Computed values

With r2SCAN, we obtain for SrZn3Sn2 (C2/m, monoclinic) an average Bader volume per Sr atom of 20.5 Å³, an average Bader volume per Zn atom of 19.6 Å³ and an average Bader volume per Sn atom of 31.3 Å³.
Calculations on TiAgIn (Cmcm, orthorhombic) with r2SCAN yield an average Bader volume per Ti atom of 13.8 Å³, an average Bader volume per Ag atom of 19.6 Å³ and an average Bader volume per In atom of 22.8 Å³.
With r2SCAN+rVV10, we obtain for LaPSe4 (P21/m, monoclinic) an average Bader volume per La atom of 22.1 Å³, an average Bader volume per P atom of 14.6 Å³ and an average Bader volume per Se atom of 33.7 Å³.
With r2SCAN+rVV10, we obtain for Tl2NbOCl5 (I4mm, tetragonal) an average Bader volume per Tl atom of 30.1 Å³, an average Bader volume per Nb atom of 10.6 Å³, an average Bader volume per O atom of 18.8 Å³ and an average Bader volume per Cl atom of 27.6 Å³.
With r2SCAN+rVV10, we obtain for C4H14F6N8S2Si (P-1, triclinic) an average Bader volume per Si atom of 2.3 Å³, an average Bader volume per C atom of 5.5 Å³, an average Bader volume per N atom of 14.9 Å³, an average Bader volume per H atom of 2.6 Å³, an average Bader volume per S atom of 29.4 Å³ and an average Bader volume per F atom of 14.6 Å³.
Calculations on La2Fe5Si4 (Fmmm, orthorhombic) with r2SCAN yield an average Bader volume per La atom of 21.1 Å³, an average Bader volume per Fe atom of 14.5 Å³ and an average Bader volume per Si atom of 17.3 Å³.
With r2SCAN, we obtain for U3Co2Ge7 (Cmmm, orthorhombic) an average Bader volume per U atom of 20.9 Å³, an average Bader volume per Co atom of 13.3 Å³ and an average Bader volume per Ge atom of 18.4 Å³.
With r2SCAN, we obtain for BaRhAs2 (Cmcm, orthorhombic) an average Bader volume per Ba atom of 25.1 Å³, an average Bader volume per Rh atom of 19.2 Å³ and an average Bader volume per As atom of 23.6 Å³.
Calculations on KTlGa2I4 (P2/m) with r2SCAN+rVV10 yield an average Bader volume per K atom of 22.3 Å³, an average Bader volume per Tl atom of 33.6 Å³, an average Bader volume per Ga atom of 25.2 Å³ and an average Bader volume per I atom of 50.5 Å³.
Calculations on AuAsTe (Pca21, orthorhombic) with r2SCAN+rVV10 yield an average Bader volume per Au atom of 24.1 Å³, an average Bader volume per As atom of 23.7 Å³ and an average Bader volume per Te atom of 30.1 Å³.
With r2SCAN, we obtain for Ho3CuSiSe7 (P63) an average Bader volume per Ho atom of 16.2 Å³, an average Bader volume per Cu atom of 14.1 Å³, an average Bader volume per Si atom of 7.8 Å³ and an average Bader volume per Se atom of 29.0 Å³.
With r2SCAN+rVV10, we obtain for AcPaHfS6 (P-31c) an average Bader volume per Ac atom of 25.8 Å³, an average Bader volume per Pa atom of 18.5 Å³, an average Bader volume per Hf atom of 12.3 Å³ and an average Bader volume per S atom of 31.3 Å³.
Calculations on Hf8RhPd3 (P4/mmm, tetragonal) with r2SCAN yield an average Bader volume per Hf atom of 17.0 Å³, an average Bader volume per Rh atom of 22.1 Å³ and an average Bader volume per Pd atom of 22.3 Å³.
Calculations on TlScSnTe3 (P21/m, monoclinic) with r2SCAN+rVV10 yield an average Bader volume per Tl atom of 31.9 Å³, an average Bader volume per Sc atom of 12.0 Å³, an average Bader volume per Sn atom of 26.1 Å³ and an average Bader volume per Te atom of 41.3 Å³.
With r2SCAN, we obtain for Zn17Ga2 (R-3m, rhombohedral) an average Bader volume per Zn atom of 15.1 Å³ and an average Bader volume per Ga atom of 20.5 Å³.
With r2SCAN, we obtain for Sc4AsTe3 (I4/mmm, tetragonal) an average Bader volume per Sc atom of 12.3 Å³, an average Bader volume per As atom of 33.2 Å³ and an average Bader volume per Te atom of 37.6 Å³.
With r2SCAN+rVV10, we obtain for BaCaAsI (R3m) an average Bader volume per Ba atom of 29.6 Å³, an average Bader volume per Ca atom of 15.6 Å³, an average Bader volume per As atom of 45.0 Å³ and an average Bader volume per I atom of 52.2 Å³.
With r2SCAN, we obtain for VMoCoPt (Pmmm, orthorhombic) an average Bader volume per V atom of 9.5 Å³, an average Bader volume per Mo atom of 14.1 Å³, an average Bader volume per Co atom of 11.7 Å³ and an average Bader volume per Pt atom of 18.8 Å³.
Calculations on LaY5Ag4 (P4/mmm, tetragonal) with r2SCAN yield an average Bader volume per La atom of 39.6 Å³, an average Bader volume per Y atom of 19.5 Å³ and an average Bader volume per Ag atom of 31.2 Å³.
With r2SCAN, we obtain for LaRhPdSn (P-6m2) an average Bader volume per La atom of 21.5 Å³, an average Bader volume per Rh atom of 21.7 Å³, an average Bader volume per Pd atom of 21.2 Å³ and an average Bader volume per Sn atom of 22.3 Å³.
Calculations on La3SeS2 (P-3m1, trigonal) with r2SCAN+rVV10 yield an average Bader volume per La atom of 22.9 Å³, an average Bader volume per Se atom of 32.2 Å³ and an average Bader volume per S atom of 28.1 Å³.
With r2SCAN, we obtain for Zn2MnPd2O8 (C2/m, monoclinic) an average Bader volume per Zn atom of 10.0 Å³, an average Bader volume per Mn atom of 6.6 Å³, an average Bader volume per Pd atom of 10.9 Å³ and an average Bader volume per O atom of 11.6 Å³.
With r2SCAN, we obtain for NbRhGa (P-62m, hexagonal) an average Bader volume per Nb atom of 13.9 Å³, an average Bader volume per Rh atom of 17.8 Å³ and an average Bader volume per Ga atom of 14.1 Å³.
Calculations on V3W3Sn2 (R32, rhombohedral) with r2SCAN yield an average Bader volume per V atom of 10.9 Å³, an average Bader volume per W atom of 18.6 Å³ and an average Bader volume per Sn atom of 18.8 Å³.
With r2SCAN+rVV10, we obtain for C7H6BFO2 (P-1, triclinic) an average Bader volume per C atom of 10.2 Å³, an average Bader volume per H atom of 5.4 Å³, an average Bader volume per B atom of 2.1 Å³, an average Bader volume per O atom of 16.1 Å³ and an average Bader volume per F atom of 16.5 Å³.
With r2SCAN+U, we obtain for LiAlVF6 (P-31c, trigonal) an average Bader volume per Li atom of 3.4 Å³, an average Bader volume per Al atom of 3.0 Å³, an average Bader volume per V atom of 10.6 Å³ and an average Bader volume per F atom of 13.4 Å³.
With r2SCAN, we obtain for Ca2NiAg (Amm2, orthorhombic) an average Bader volume per Ca atom of 15.8 Å³, an average Bader volume per Ni atom of 30.8 Å³ and an average Bader volume per Ag atom of 33.9 Å³.
Calculations on CuRhSe4 (C2/m, monoclinic) with r2SCAN yield an average Bader volume per Cu atom of 13.1 Å³, an average Bader volume per Rh atom of 15.5 Å³ and an average Bader volume per Se atom of 22.4 Å³.
With r2SCAN, we obtain for Ti2Pt3Cu4 (C2/m, monoclinic) an average Bader volume per Ti atom of 9.1 Å³, an average Bader volume per Pt atom of 19.0 Å³ and an average Bader volume per Cu atom of 12.0 Å³.
With r2SCAN+rVV10, we obtain for stibioclaudetite (SbAsO3) (P21/c, monoclinic) an average Bader volume per Sb atom of 20.1 Å³, an average Bader volume per As atom of 15.9 Å³ and an average Bader volume per O atom of 14.5 Å³.
Calculations on Li2MgNpSe4 (P2/m, monoclinic) with r2SCAN yield an average Bader volume per Li atom of 4.0 Å³, an average Bader volume per Mg atom of 6.3 Å³, an average Bader volume per Np atom of 19.8 Å³ and an average Bader volume per Se atom of 35.8 Å³.
With r2SCAN, we obtain for Bi2NbO5F (Pca21, orthorhombic) an average Bader volume per Bi atom of 18.1 Å³, an average Bader volume per Nb atom of 9.1 Å³, an average Bader volume per O atom of 13.1 Å³ and an average Bader volume per F atom of 11.8 Å³.